DFT results

rev-vdW-DF2 gives MoO2Br2* + Al* → MoO2Br* + AlBr* on Mo(111) (remark: this method missed its lab check) an activation barrier from the separately adsorbed reactants of 0.78 eV.